Simulation summary

Formula; Space group; Case; Functional; Remark; Result
TaNbSi2C4; P3m1; 1 + 1 superlattice; PET-OMAD-S (machine-learned potential); -; "shear modulus (Hill average) 84.35 GPa; Young's modulus (Hill average) 221.3 GPa; highest zone-centre vibration of the computed cell 726.1 cm⁻¹"
NbOS; -; 2D form, 2L, θ = 180°, O atop Nb; r2SCAN meta-GGA; doubtful; work function 6.10 eV
A15 Mo3Al; Pm-3n; -; DFT (PBE); -; formation energy -0.24 eV/atom
MoSeTe; -; 2D form, 2L, θ = 180°, Te atop Se; PBE+D3(BJ); -; calculated band gap 0.77 eV
CoNiCu; No. 156; -; DFT (PBE); -; "density of states within about 0.4 eV of the Fermi level 1.097 states/eV per atom; spin polarisation near the Fermi level -65.83 %; largest spin moment on one atom 1.668 μB"
TaWC2; No. 156; -; DFT-LDA; doubtful; lattice constant c 5.654 Å
Ta4MoWCo2; No. 129; superlattice with 2/2 periodicity; DFT-LDA; -; "density of states within about 0.4 eV of the Fermi level 0.824 states/eV per atom; spin polarisation near the Fermi level 12.57 %; largest spin moment on one atom 0.772 μB"
ordered GaP0.5Sb0.5; No. 8; -; DFT (PBEsol); -; volume 24.0 Å³/atom